First-principles data

IrO2 (P42/mnm), vacancy-mediated migration of tantalum, on Ir's site, paired with a vacancy of Ir | r²SCAN (remark: not checked against measurements) | vacancy–solute binding energy, positive for attraction 1.09 eV
RuSi (Pm-3m), Be migration by the vacancy mechanism, on Ru's site, paired with a vacancy of Ru | optB86b-vdW on r²SCAN geometries (remark: not checked against measurements) | vacancy–solute binding energy, positive for attraction 0.11 eV
NbN (P-6m2), vacancy-mediated migration of potassium, on Nb's site, paired with a vacancy of Nb | optB86b-vdW on r²SCAN geometries (remark: not checked against measurements; a structure wasn't relaxed in its final electronic state) | vacancy–solute binding energy, positive for attraction 0.78 eV
NiAl (Pm-3m), vacancy-mediated migration of osmium, on Ni's site, paired with a vacancy of Ni | PBEsol on r²SCAN geometries (remark: not checked against measurements) | vacancy–solute binding energy, positive for attraction 0.05 eV